Simulation summary

DFT-r2SCAN gives cubic Ba2TiSnO6 in Fm-3m a formation energy from the elements of -2.94 eV/atom.
SevenNet-0 (machine-learned potential) gives Ga2Al3N3P2 in R3m (at 5 GPa) (remark: doubtful: it relaxed to a cell whose proportions differ from the given one's by over 8%) a volume of 13.5 Å³/atom.
DFT (LDA) predicts that monoclinic K2HSCl in P2_1/m has a volume of 23.7 Å³/atom.
DFT-PBEsol predicts that SrAu2GeSn in Imm2 has a Debye temperature derived from elastic moduli of 177.4 K.
rMS-RPBEl predicts that tetragonal Sc4Ru3In in P4/mmm has a density of states within about 0.2 eV of the Fermi energy of 0.544 states/eV per atom.
DFT-PBEsol predicts that tetragonal CdZn2S3 in I-4m2 (ε_biax = +1.5% in the (001) plane) has a lowest zone-centre optic mode frequency (negative when imaginary) of 61.50 cm-1, a directionally averaged lattice thermal conductivity κL at 300 K of 12.82 W/mK, a κ_lat ⊥ c at 300 K of 14.11 W/mK and a κl,avg (300 K, no isotope scattering) of 13.69 W/mK.
DFT-HSE06 gives V3Cr5 in P4/mmm a density of states within about 0.2 eV of the Fermi energy of 0.467 states/eV per atom.
DFT-r2SCAN predicts that ScCo2In in Cmmm has a density of states within about 0.4 eV of the Fermi energy of 0.435 states/eV per atom.
DFT-r2SCAN predicts that tetragonal CaMgIn in P4/nmm (under 4 GPa pressure) has an a-axis lattice constant of 4.349 Å, a c of 8.087 Å, a mass per unit volume of 3.891 g/cm³, a mean NN distance of 3.029 Å, a shortest Ca–neighbor distance in the first coordination shell of 3.187 Å and a maximum distance from Ca to its first-shell neighbors of 3.914 Å.
SCAN+rVV10 predicts that triclinic HfZrTi8Mn2 in P-1 has a density of states within about 0.4 eV of the Fermi energy of 0.877 states/eV per atom.
DSH predicts that trigonal CsRb2At3 in P-3m1 (ε_biax = +1% in the (0001) plane) has a computed band gap of 5.45 eV.
DFT-PBEsol gives RbCdSbBr3Cl3 in P1 (-0.8% uniaxial strain along [100]) a static relative permittivity of 10.9.
rVV10 gives monoclinic Sn3S2I2 in C2/m a computed minimum direct band gap of 0.742 eV.
DFT-PBEsol gives K2AuSb in Cmcm a computed minimum direct band gap of 1.007 eV.
r2SCAN+rVV10 gives SrCaTi2F10 in C2 (remark: doubtful) an average electron effective mass of 4.82 m_0.
SG4 predicts that orthorhombic KTiF5 in Immm (remark: doubtful: it includes the strain energy of another functional's geometry) has a formation energy from the elements of -3.24 eV/atom.
PET-OMAD-S (machine-learned potential) predicts that hexagonal YPtAl in P-62m has a formation energy from the elements of -1.13 eV/atom.
r2SCAN+rVV10 gives orthorhombic Ag2Au in Cmcm a volume of 17.1 Å³/atom.
LDA+U predicts that Eu4PtPd in C2/m has a density of states within about 0.2 eV of the Fermi energy of 0.371 states/eV per atom, a spin polarisation near the Fermi level of 18.14 % and a maximum local spin moment of 6.762 Bohr magnetons.
DFT-r2SCAN gives trigonal Cs3F2Cl in P-3m1 a formation energy from the elements of -2.63 eV/atom.
DD-PBE0 predicts that triclinic C2BrNO in P-1 (under 1.5 GPa pressure) has a computed band gap of 5.96 eV.
DFT-r2SCAN predicts that orthorhombic TaNb2Ge6 in C222 has a volume of 16.1 Å³/atom.
DFT-PBEsol predicts that tetragonal MnFe2Al3 in P4/mmm has a formation energy from the elements of -0.31 eV/atom.
DFT (LDA) predicts that trigonal TiW3S6Te2 in P3m1 (remark: doubtful: it includes the strain energy of another functional's geometry) has a formation energy from the elements of -0.82 eV/atom.
HISS predicts that rhombohedral KRb2Cu3AsP in R3m has a bulk modulus of 24 GPa.
MACE-MPA-0 (machine-learned potential) gives trigonal HfZrO in P3m1 a single-crystal elastic constant C44 of 77.65 GPa, a Poisson's ratio (Voigt–Reuss–Hill average) of 0.323, a longitudinal wave speed cL in a polycrystal of 5.213 km s⁻¹, an aggregate shear-wave velocity VS of 2.666 km s⁻¹ and a Debye temperature derived from elastic moduli of 354.6 K.
PET-MAD-S 1.6 (machine-learned potential) predicts that rhombohedral In2GeS in R-3m has a bulk modulus of 60 GPa.
DFT-r2SCAN predicts that hexagonal HfMoP in P-62m has a density of states within about 0.2 eV of the Fermi energy of 0.353 states/eV per atom.
TM gives ScSn in Cmcm a volume of 23.2 Å³/atom.
DFT-PBEsol predicts that tetragonal Rh3Sn in I4/mmm has a bulk resistivity × MFP, basal plane of 7.268 10⁻¹⁶ Ω m², a c-axis resistivity–mean free path product of 13.95 10⁻¹⁶ Ω m² and a relative energy vs. the P63/mmc polymorph of 4.93 meV per atom.
r2SCAN+rVV10 predicts that trigonal BSe in P-3m1 (remark: doubtful: two programs disagree under rev-vdW-DF2) has a lattice thermal conductivity in the c direction at 300 K of 2.860 W/mK.
DFT-HSE06 gives cubic Ba2GaTaO6 in Fm-3m a computed minimum direct band gap of 5.491 eV.